## LiNbSO (space group C2/m)
r2SCAN results
remark: doubtful: the cell and its end members may not have kept one structure
energy of mixing from LiNbO2 and LiNbS2 in the P63/mmc structure: 155.4 meV/atom